DFT results

fluorinated (-111) facet of m-HfO2 (θ_F = 18.3 nm⁻²), F atom (in a molecule with no bond to the surface; bonded to Cl; F-Cl 1.63 Å) of intact adsorbed ClF3, coverage 0.76 per nm² by r²SCAN on r²SCAN+rVV10 geometries (remark: the surface is metastable, as it has a lower form; partly dissociated, with a bond stretched by over 18%; a bond of the surface opens) => Bader charge of F (ground state) -0.39 e